Compound	Symmetry	Method	Surface energy [J/m²]
Ga6Mo3Nb5Lu4C6(20-3) surface	Cm, No. 8	PBEsol	2.00
Hf2SiB(114) surface	I41md, No. 109	r2SCAN	2.32